First-principles data

* C2SbSc4Zn in P-6m2, hexagonal: r²SCAN Sc 3d contribution to N(EF) in states per eV per Sc atom 0.53, Zn 3d contribution to N(EF) in states per eV per Zn atom 0.007, C 2p contribution to N(EF) in states per eV per C atom 0.031, Sb 5s contribution to N(EF) in states per eV per Sb atom 0.011, Sb 5p contribution to N(EF) in states per eV per Sb atom 0.26
* KCrH2F6 in C2/c: r²SCAN+U hole mass mh along the layers 13 m_0, valence-band density-of-states effective mass 13 m_0, effective density of states in the valence band at 300 K 1.1e+21 cm^-3, spacing between the uppermost valence band and the next one of like spin 0.00 eV, separation of the valence-band edges of the two spin channels 2.12 eV
* F2OZr in Pca2_1, orthorhombic: r²SCAN+rVV10 EFG Vzz (Zr) -3.68 ×10²¹ V/m², quadrupole asymmetry parameter for zirconium 0.04, magnitude of the Zr quadrupole coupling constant 15.7 MHz, highest-frequency Zr NQR line 4.70 MHz, EFG Vzz (O) -3.44 ×10²¹ V/m², quadrupole asymmetry parameter for oxygen 0.25
* ordered Hf0.25Zr0.75Fe2 in R3m, rhombohedral: r²SCAN C11 264 GPa, C12 81.5 GPa, C13 73.9 GPa, C33 271 GPa, C44 82.3 GPa, C14 -11.5 GPa
* SrAg3Ni4O12 in Im-3: r²SCAN+U Re εr at 633 nm wavelength 5.5, imaginary permittivity ε″ at 633 nm 6.3
* CdO6Te2Tl2 in C2/m, monoclinic: r²SCAN+rVV10 V/N 17.9 Å3/atom
* HK3Te in Pm-3m, cubic: r²SCAN + spin-orbit coupling VB split-off energy 0.68 eV, SOC-induced valence-band spin splitting 0.00 meV, valence-band spin-splitting coefficient α 0.00 eV Å, ΔSO (conduction band) 0.005 eV, CB spin splitting 0.00 meV
* B2Ru3Y in P6/mmm, hexagonal: r²SCAN ε″ (interband, 3 eV) 16, ε″ (interband, 5 eV) 7.9
* Mn2Nb3V in P4/mmm, tetragonal: r²SCAN Nb 4d orbital occupancy per atom 4.3, normalized first moment of the occupied Nb 4d projected density of states about EF -2.38 eV, V 3d orbital occupancy per atom 3.9, normalized first moment of the occupied V 3d projected density of states about EF -1.37 eV, Mn 3d orbital occupancy per atom 5.9, normalized first moment of the occupied Mn 3d projected density of states about EF -1.78 eV
* Be17Zr2 in R-3m, rhombohedral: r²SCAN N(EF) 0.16 per eV per atom
* FeGeMn2N in P4/mmm, tetragonal: r²SCAN unscreened intraband plasma energy 3.82 eV, lowest plasmon energy 16.23 eV, plasmonic figure of merit −ε′/ε″ at 633 nm 0.05, opaque-surface solar absorptance α_sol 43 %, T_lum (film thickness 10 nm) 25 %, mean imaginary part of the interband dielectric function from 800 to 2500 nm 35
* MgTi2Pt2CuZn2 in P-4m2: r²SCAN (ρλ)_max (worst transport axis) 19.6 ×10⁻¹⁶ Ω m²
* Cl6Cs2CuRu in P-3m1, trigonal: HSE maximum absolute site-projected moment within Ru spheres 0.71 μB, maximum absolute site-projected moment within Cu spheres 0.11 μB
* ScCoIrGa in F-43m: r²SCAN magnitude of the spin contribution to the cobalt magnetic moment in the presence of SOC 1.16 μB
* CaSn3Te4 in I4/mmm: r²SCAN+rVV10 DOS at the Fermi level (SOC included) 0.001 per eV per atom
* GaPt2Zr in Cmcm, orthorhombic: r²SCAN Pt 5d contribution to N(EF) in states per eV per Pt atom 0.15, Zr 4d contribution to N(EF) in states per eV per Zr atom 0.40, Ga 4s contribution to N(EF) in states per eV per Ga atom 0.025, Ga 4p contribution to N(EF) in states per eV per Ga atom 0.23